First-principles data

ferroelectric orthorhombic HfO2, Sr on the Hf site complexed with C on the O site, charge -2, at a 4-fold site of O, C1 symmetry, atom: the defect's C, with 1 O, 3 Hf and 1 Sr as neighbours
functional: r2SCAN meta-GGA
single-atom (Einstein) wavenumber (stiffest axis, with all other atoms held): 861 cm-1
single-atom (Einstein) wavenumber (middle axis, with all other atoms held): 571 cm-1
single-atom (Einstein) wavenumber (softest axis, with all other atoms held): 515 cm-1

bulk Ge (Fd-3m) containing S_Ge defects at a site fraction of 0.781% (3.4×10²⁰ cm⁻³), periodic neutral impurities, r2SCAN lattice of the undoped host, spin-orbit coupling neglected, conduction band minimum taken at the L point
functional: r2SCAN meta-GGA
remark: not checked against measurements; its carriers are neither clearly free nor bound
energy of the conduction valley at Γ relative to the band edge (undoped host): -0.062 eV
change on doping in the energy of the conduction valley at Γ relative to the band edge: -0.026 eV
energy of the conduction valley at 0.81 of the way from Γ to X relative to the band edge (undoped host): 0.346 eV
change on doping in the energy of the conduction valley at 0.81 of the way from Γ to X relative to the band edge: 0.126 eV